Calculated properties

AsP (P-3m1, no. 164) / vdW-DF-C09 (remark: doubtful: it relaxed to a cell whose proportions differ from the given one's by over 8%) / lowest zone-center optical phonon frequency (negative if imaginary): 42.38 cm^-1
ZrCuSn (P63mc, no. 186), +0.5% biaxial strain in the (0001) plane / PET-OMAD-S (machine-learned potential) / lowest zone-center optical phonon frequency (negative if imaginary): 99.28 cm^-1
Ca4N2HI (R-3m, no. 166) / DFT-PBEsol / lowest zone-center optical phonon frequency (negative if imaginary): 64.93 cm^-1 / average high-frequency dielectric constant: 5.723 / long-wavelength index of refraction (isotropic average): 2.392 / signed birefringence (n_ε − n_ω): -0.011
MgYCu2Si2 (P-3m1, no. 164) / DFT-PBEsol / lowest zone-center optical phonon frequency (negative if imaginary): 96.50 cm^-1 / phonon-limited in-plane resistivity ρ_ab at 300 K: 21.64 μΩ-cm / phonon resistivity ρ_ph parallel to c at T = 300 K: 20.86 μΩ-cm / electron-phonon mass enhancement parameter λ: 0.428 / electronic MFP λ_e (T = 300 K): 7.571 nm
CsK2ScP2O8 (P-3m1, no. 164) / DFT (r2SCAN) / lowest zone-center optical phonon frequency (negative if imaginary): 54.11 cm^-1
Zr2Bi (I4/mmm) / DFT-PBEsol / lowest zone-center optical phonon frequency (negative if imaginary): 56.91 cm^-1
SiHF3 (trifluorosilane) (Cmc21, no. 36), at 6 GPa / HSE06+D3 / lowest zone-center optical phonon frequency (negative if imaginary): 80.27 cm^-1
cubic BaFeO3 (Pm-3m, no. 221), +2.4% biaxial strain in the (111) plane / DFT-PBEsol / lowest zone-center optical phonon frequency (negative if imaginary): 109.4 cm^-1